First-principles data

Au8 Ga2 Mg1 (space group P-1, #2) / r2SCAN / mean density of states in a window of roughly ±0.4 eV centred on EF 0.252 states/eV per atom